Within scalar-relativistic LDA, an isolated system of one neutral cobalt atom and one neutral nickel atom (lowest electronic state obtained, classical binary collision, repulsive part of the potential only, energy in the centre-of-mass frame) (remark: not checked against measurements) is found to have a momentum-transfer cross section (at 100 eV) of 3.10 Å², a momentum-transfer cross section (at 300 eV) of 1.96 Å², a momentum-transfer cross section (at 1000 eV) of 1.06 Å² and a momentum-transfer cross section (at 3000 eV) of 0.564 Å².
An O atom (bonded to 2 In and 2 Zn; 3.95 Å from the defect) at interstitial H (charge -1; as a hydroxyl; nearest metals Zn at 2.1 Å, Ga at 2.4 Å, In at 2.5 Å, Zn at 2.6 Å and Zn at 2.7 Å) in non-crystalline InGaZnO<sub>4</sub> was studied in HSE06 on r²SCAN geometries (remark: such values missed their lab check; a learned potential made the glass; metals trap two of the electrons, and in HSE06 such forms are almost never as stable as charge +1; includes a lasting rearrangement of the glass), where its quadrupole coupling C_Q of ¹⁷O equals 2.80 MHz.
Within optB88-vdW//rev-vdW-DF2, the reaction of surface-bound C<sub>6</sub>H<sub>6</sub> with one oxygen adatom to yield an adsorbed CCHCHCHCHCH ring and adsorbed OH on the (111) face of iridium (remark: not checked against measurements) is found to have a reaction energy (each species adsorbed separately) of 0.87 eV.
a •N≡Ga3 center near the Si<sub>3</sub>N<sub>4</sub> interface with polar GaN surfaces (0.8 Å into the GaN from interface 2, the N face, (000-1), of GaN against Si3N4, total charge 0, reaction: N-H + H′2 → N-H′ + HH′) was studied in DFT-HSE06 (remark: one path at one site in one model; not checked against measurements), where its energy of the initial state relative to the neutral passivated site alone and H2 in the gas equals 0.21 eV and its energy of the final state relative to the neutral passivated site alone and H2 in the gas equals 0.21 eV.
Within ωB97X-D3(BJ), gaseous InHCl⁺ (singlet, cation of: chlorohydridoindium) is found to have a In-H distance of 1.647 Å, a In-Cl distance of 2.197 Å and a Cl-In-H angle of 180 degrees.
an isolated Ir adatom on Cu(110) under 3% biaxial compressive strain was studied in transition-state theory on PBEsol with r²SCAN+rVV10's prefactor (remark: not checked against measurements; the adatom is metastable, as it's lower once it enters or rearranges the surface; the adatom is partly embedded, or the surface buckles under it; the prefactor is assumed, and may be tenfold off), where its rate per path of hopping in the easiest direction (25 °C) equals 3.7e+07 s⁻¹, its rate per path of hopping in the easiest direction (100 °C) equals 4e+08 s⁻¹, its rate per path of hopping in the easiest direction (250 °C) equals 5.9e+09 s⁻¹ and its rate per path of hopping in the easiest direction (400 °C) equals 2.7e+10 s⁻¹.
Within DFT-HSE06, a Pt interstitial defect in rock-salt MgO (remark: a lower state may be missing; the guest may have taken a host atom's site; a further charge may be stable; this method missed its lab check) is found to have a highest stable charge of 4 e.
Within DFT-r2SCAN, interstitial O at the coincidence interface of RuAl(110) with N-terminated TiN(111) (one solute atom per 1.64 nm², matched at 13:21 surface cells, rotated by 11.3°, TiN strained by 1.7% and -1.2%) (remark: not checked against measurements; an idealized interface, with no sites tried inside the TiN; the host has moments that may be an artifact) is found to have a free-surface segregation energy from an interstitial site in bulk RuAl (negative if bound) (solute on the RuAl fracture surface) of -2.23 eV.
Within PBEsol on HSE06 geometries, Fe incorporated on the Si sublattice in 4H-SiC (4H polytype, charge 0, spin 2, on the hexagonal site of Si, about Cs symmetry, nucleus: Si with 4 C at 1.86 to 1.89 Å, 3.09 Å from the atom with the most spin, the lower in isotropic coupling's size of 2 such) (remark: the isotropic part lacks core polarization) is found to have an isotropic ²⁹Si hyperfine coupling a of -4.76 MHz and an axial ²⁹Si hyperfine coupling b (A∥ = a + 2b) of -1.05 MHz.
Within rev-vdW-DF2, the reaction AlClI2* → AlClI* + I* on Al/Co-terminated CoAl(110) (remark: this method missed its lab check) is found to have an energy of the transition state relative to the gas-phase reactant of -3.38 eV.
Within transition-state theory on optB88-vdW//r²SCAN+rVV10, the reaction [C2H3O2]* + Ru(dmbd)(CO)3 → [C2H3O2]Ru(dmbd)(CO)2* + CO (Ru(dmbd)(CO)3 = tricarbonyl(2,3-dimethylbutadiene)ruthenium) at a full inhibitor layer of acetic acid (bound by AcOH + OH* → C2H3O2* + H2O; 3.4 per nm²) on amorphous SiO<sub>2</sub> with 4.1 OH/nm² (1.45 nm² periodic slab, gas held at 10 Pa) (remark: not checked against measurements; an unconfirmed saddle; one patch of a glass that a learned potential made; the slab has a lower form; with estimated vibrations) is found to have a Arrhenius activation energy of the reaction from the adsorbed state (250 °C) of 1.59 eV, a log10 of the rate constant of the reaction from the adsorbed state in s⁻¹ (250 °C) of -1.2, a log10 of the reverse rate constant in s⁻¹ (250 °C) of 9.0 and a log10 of the reaction probability per collision (250 °C) of -11.5.
Within PBEsol on rescaled r²SCAN cells, am-Ni<sub>60</sub>Nb<sub>40</sub> (without spin polarization) (remark: not checked against measurements; a learned potential made the glass) is found to have a density of 9.04 g/cm³.
Within r²SCAN+rVV10, RP-phase Sr<sub>4</sub>Ti<sub>3</sub>O<sub>10</sub> (I4/mmm film, (001) orientation, epitaxially clamped to SrRuO<sub>3</sub>) (remark: not checked against measurements) is found to have a mean bond length of Sr of 2.709 Å, a shortest bond of Sr of 2.471 Å, an effective coordination number of Sr of 10.3, a largest displacement of Sr from its ideal site of 0.02 Å, a mean bond length of Ti of 1.955 Å and a shortest bond of Ti of 1.940 Å.
Mo(CO)6 adsorbed on a full inhibitor layer of 1,3-dimethylimidazol-2-ylidene (bound by IMe → IMe*; 0.9 per nm²) on amorphous Al<sub>2</sub>O<sub>3</sub> with 7.2 OH/nm² (1.11 nm² periodic slab, gas held at 10 Pa) was studied in transition-state theory on HSE06-D3(BJ)//r²SCAN+rVV10 (remark: not checked against measurements; one patch of a glass that a learned potential made; the slab has a lower form; with estimated vibrations), where its log10 of the equilibrium fractional coverage by the intact molecule, ignoring reactions (250 °C) equals -4.4.
The reaction SiH2Cl2(g) → SiH2Cl* + Cl* (dissociative adsorption) at the two atoms of the upper terrace's last dimer (bare Si and bare Si) on otherwise hydrogen-covered silicon (001)-(2×1) surface with SB steps in the rebonded configuration (in-plane supercell area 4.73 nm²) was studied in HSE06-D3(BJ)//r²SCAN+rVV10 with a ωB97M-V cluster correction (remark: r2SCAN+rVV10 missed its lab check on barriers), where its activation barrier (from the adsorbed state) equals 0.09 eV, its transition-state energy (relative to the separated reactants) equals -0.32 eV, its reverse barrier equals 2.09 eV and its overall barrier (largest rise from any state to a later one) equals 0.09 eV.
Within ωB97M-V//PBE0-D3(BJ), gaseous ZnCl is found to have a ground-state spin multiplicity of 2.
L21 AlVNi<sub>2</sub> (r2SCAN-optimized geometry) was studied in DFT-r2SCAN (remark: the lattice has imaginary phonons at 295 K in one or more functionals), where its ballistic conductance per area (across the (001) plane) equals 0.642 ×10¹⁵ S/m², its ballistic conductance per area (across the (110) plane) equals 0.672 ×10¹⁵ S/m² and its ballistic conductance per area (across the (111) plane) equals 0.699 ×10¹⁵ S/m².
An O vacancy (charge +1; the missing O was bonded to 1 In and 2 Ga; nearest metals Ga at 1.7 Å, In at 1.9 Å, Ga at 2.6 Å, Ga at 3.3 Å and In at 3.4 Å) in amorphous indium-gallium oxide (1:1 In:Ga) was studied in HSE06 on r²SCAN geometries (remark: not checked against measurements; a learned potential made the glass; this form is never the stable one in HSE06), where its standard deviation of the whole ESR pattern from In, Ga and H hyperfine splittings equals 223.2 mT, its standard deviation of the whole ESR pattern from In, Ga and H hyperfine splittings (without the nucleus that adds most) equals 32.2 mT and its participation ratio of the spin (as a share of a cell of about 180 atoms) equals 0.040.
Within r²SCAN-D4//ωB97X-D3(BJ), the gas-phase dissociative ionization e⁻ + Si(OH)(OEt) → Si(OEt) + OH⁺ + 2 e⁻ (remark: not checked against measurements) is found to have a thermochemical threshold energy at 0 K of 18.15 eV.
an isolated system of one neutral nickel atom and one neutral platinum atom (state: lowest found, ratio: interaction energy / unscreened nuclear repulsion energy) was studied in scalar-relativistic r²SCAN (remark: not checked against measurements; lacks spin-orbit coupling, which matters here), where its screening function (1 Å apart) equals 0.00488, its screening function (1.1 Å apart) equals 0.00328, its screening function (1.2 Å apart) equals 0.00218, its screening function (1.3 Å apart) equals 0.00142, its screening function (1.4 Å apart) equals 0.000894 and its screening function (1.5 Å apart) equals 0.000523.
A surface Co atom (bonded to 9 Co, and to O of the adsorbate; 0.2 Å above the adsorbate-free surface's top heavy atom) beside intact adsorbed HCOOH on pristine cobalt (0001) substrate (surface coverage 1.19 nm⁻²) was studied in r²SCAN ΔSCF on r²SCAN+rVV10 geometries (remark: about the mean of a spin-split line), where its core-level Co 2p3/2 binding-energy shift (relative to the substrate's own line) equals -0.13 eV, its initial-state part of the Co 2p3/2 shift (relative to the substrate's own line) equals -0.17 eV and its final-state (screening) part of the Co 2p3/2 shift (relative to the substrate's own line) equals 0.04 eV.
the reaction Si(CH3)2(N(CH3)2)* → N(CH3)2* + Si(CH3)2* on W(110) was studied in optB88-vdW//rev-vdW-DF2 (remark: not checked against measurements), where its reaction energy (each species adsorbed separately) equals -0.02 eV.
Within rev-vdW-DF2, a single Nb-for-Si substitution in the terminating Ni/Si plane of NiSi(111) (cell edges b₀ < a₀ < c₀) (remark: this method missed its lab check on pure metals) is found to have a substitution energy (Nb taken from solid Nb, Si returned to solid Si) of 1.32 eV and a segregation energy (from the like site 4.9 Å deep, negative if this site is favored) of -0.34 eV.
Within rev-vdW-DF2, a single In_Si defect 1.5 Å beneath the Si-terminated CoSi<sub>2</sub>(111) surface (remark: metastable, as the impurity lies lower away from the site) is found to have a height of In above the clean surface's top atoms of -1.41 Å, a displacement of In from the lattice site of 0.05 Å, a distance from In to the nearest Co of 2.46 Å, a distance from In to the nearest Si of 2.73 Å, a Bader charge of In of 0.47 e and a largest displacement of a host atom of 0.27 Å.